Simulation summary

DFT-r2SCAN predicts that LaGd15Bi16O48 (space group R3) has a V/N of 16.0 Å³ per atom.